Computed values

## ScRh$_4$Ga$_3$ (Pmmm)
SCAN results
remark: doubtful: it includes the strain energy of another functional's geometry
formation energy per atom: -0.9 eV per atom

## Pb$_2$SnMg$_2$Se$_5$ (I4mm)
r2SCAN meta-GGA results
calculated E$_g$^dir: 0.807 eV

## AsFCl₂ (Cm, No. 8), pressure: 1 GPa
r2SCAN+D3(BJ) results
remark: doubtful: it relaxed to a cell whose proportions differ from the given one's by over 8%
volume per atom: 23 Å³ per atom

## O2ClF (Cc)
PBEsol+D3 results
remark: without LO-TO splitting
highest-frequency Γ mode without LO–TO splitting: 1162 cm⁻¹